Simulation summary

## Ga-for-Si substitution at plane 3, site 1 (4-fold coordinated by Si) in wide sample 6 of the a-Ti₀.₅₀Si₀.₅₀-on-Si contact
HSE06 + spin-orbit coupling results
segregation energy from the bulk: -0.648 eV
shift of the electron barrier: 0.298 eV

## H₃Si-SH bond activation by insertion of SiH(OH)
CCSD(T) at the basis limit results
binding energy of the complex: 26.01 kJ/mol
insertion barrier: 12.04 kJ/mol
reaction energy: -187.83 kJ/mol

## a-Ti₀.₅₀Si₀.₅₀/Si (contact sample 3, dopant: In_Si, plane 4, site 2, NN: 4 Si)
a tunnelling model on r²SCAN (VASP, relaxed) results
log10 of the contact resistivity in Ω cm²: -9.16

## O–Si⁴⁺–O migration pathway of tellurium around site 32 at the interface between Si(001) and SiO₂ (model A, Si–O–Si angles of 167° and 165°)
PET-MAD (a learned potential) results
formation energy relative to the atom in crystalline Si: 2.87 eV
migration barrier: 1.04 eV

## germanium diffusion via Si³⁺ → O → Si⁴⁺ at a rough Si(001)–SiO₂ interface (crossing 14, Si–O–Si bond angle of 141°)
PET-MAD (a learned potential) results
energy change in the hop: 0.0294 eV
migration barrier: 0.847 eV

## Sb-doped a-Ti₀.₅₀(Si,Ge)0.50/Si₀.₅Ge₀.₅ contact (sample 7, dopant on Ge site 3 in plane 1, with 2 Ge and 2 Si neighbors)
r²SCAN (VASP, relaxed) results
segregation energy from the bulk: -1.27 eV
shift of the electron barrier: -0.266 eV
volume added by the dopant: 13.1 Å³

## Si³⁺–Si³⁺–O jump of Pd (entry 1, 2.26 Å Si–Si bond, 123° Si–O–Si angle) at the +1.4%-strained SiO₂/Si(001) interface (model B)
HSE06 results
energy change in the hop: 1.24 eV
migration barrier: 1.25 eV

## S for Si in plane 2 (site 1, with 4 Si as neighbours) at a contact of amorphous Ti0.33Si0.67 on Si, sample 1
a tunnelling model on HSE06 + spin-orbit coupling results
log10 of the contact resistivity in Ω cm²: -9.30

## Σ11(113) copper grain boundary containing an interstitial silicon impurity at site 1
r2SCAN results
segregation energy per defect: 0.123 eV
boundary energy: 0.543 J/m²
excess volume: 1.23 Å
specific resistance: 0.3877 fΩ m²

## a Σ3(111) grain boundary in Mo with S in hole 1
r²SCAN (our DFT code, on a learned potential's structure) results
specific resistance: 1.071 fΩ m²

## atomic oxygen on the Al monolayer supported on Ti/Pt(111) at a strain of -0.5%
PET-MAD (a learned potential) results
O adsorption energy at 1/4 ML: -5.41 eV
O adsorption energy from 1/4 to 1/2 ML: -5.49 eV
O adsorption energy from 1/2 to 1 ML: -5.99 eV
upright O vibration at 1/4 ML: 395 cm⁻¹

## O/Fe(110)
r²SCAN (VASP) results
O adsorption energy at 1/4 ML: -3.61 eV
O adsorption energy from 1/4 to 1/2 ML: -2.44 eV
O adsorption energy from 1/2 to 1 ML: -1.42 eV
upright O vibration at 1/4 ML: 493 cm⁻¹

## F₂(H₃C)Si–OSiF₃ molecular system
OrbMol (a learned potential, on PBE0 structures) results
Si-O bond energy: 6.498 eV
reaction energy with a CF radical: -0.908 eV

## Si hopping along O-Si⁴⁺-O at a Si(001)/SiO2 interface, model B (around 1: Si-O-Si 123° and 150°) at -0.1% strain
PET-MAD (a learned potential) results
formation energy relative to the atom in crystalline Si: 3.86 eV
energy change in the hop: -1.26 eV

## O/Ir(111)
r²SCAN (our DFT code) results
O adsorption energy at 1/4 ML: -1.65 eV
O adsorption energy from 1/4 to 1/2 ML: -1.45 eV
O adsorption energy from 1/2 to 1 ML: -0.532 eV
upright O vibration at 1/4 ML: 473 cm⁻¹

## reaction in which H₃Si–CH₂CHF₂ eliminates CH₂CHF
OrbMol (a learned potential, on PBE0 structures) results
barrier: 1.600 eV
reaction energy: -0.365 eV

## O adsorbed on monolayer V on W(110)
the mean of r²SCAN and BEEF-vdW results
O adsorption energy at 1/4 ML: -5.40 eV
O adsorption energy from 1/4 to 1/2 ML: -4.91 eV
O adsorption energy from 1/2 to 1 ML: -3.99 eV
change in work function at 1/4 ML: -0.10 eV
upright O vibration at 1/4 ML: 480 cm⁻¹
energy of swapping the top two layers under oxygen: 0.57 eV/atom

## O₂ on Pd_ML/Pt(111) (θ_O = 1/2 ML)
PET-MAD (a learned potential) results
O2 dissociation barrier: 0.00 eV
O2 dissociative adsorption energy: -1.42 eV

## Ir Σ9(221) GB with interstitial P at site 1
PET-MAD (a learned potential) results
segregation energy per defect: -1.30 eV
boundary energy: 0.229 J/m²
excess volume: 0.635 Å

## a Σ5(310) grain boundary in W with C in hole 1 and H in hole 2, in a 2-fold cell
r2SCAN results
segregation energy per defect: -1.77 eV
excess volume: 0.434 Å
specific resistance: 1.541 fΩ m²

## atomic oxygen on the Ni monolayer supported on Cu/Fe(110) at a strain of -4.9%
r²SCAN (our DFT code) results
remark: may be unconverged
change in work function at 1/4 ML: 0.22 eV

## substitutional As on Si site 1 (2 Ti and 3 Si neighbors) in layer 1 of the a-Ti₀.₅₀(Si,Ge)0.50/Si₀.₅Ge₀.₅ interface (sample 16)
PET-MAD (a learned potential, unrelaxed) results
segregation energy from the bulk: -0.584 eV

## nitrogen diffusion via the O–Si⁴⁺–O path around site 28 (∠Si–O–Si = 142° and 130°) in Si(110)/SiO₂ interface model C strained by +2.4%
HSE06 (VASP, on relaxed structures, arrangements: 3) results
formation energy relative to the atom in crystalline Si: 3.27 eV
energy change in the hop: -0.313 eV

## C hopping along C(for Si³⁺)-C(for O)-C(for Si³⁺) at a Si(110)/SiO2 interface, model H (across 38: Si-O-Si 162°)
PET-MAD (a learned potential) results
energy change in the hop: -0.548 eV
migration barrier: 0.868 eV